DFT-PBEsol run on TiSiC2 (R3m), +1% biaxial strain in the (0001) plane (remark: doubtful) finished: static dielectric constant ε0 = 20.8
DFT-PBEsol run on orthorhombic Cd₂HgMgS₄ (Amm2, #38) (remark: without LO-TO splitting) finished: top zone-centre optical mode = 327 cm⁻¹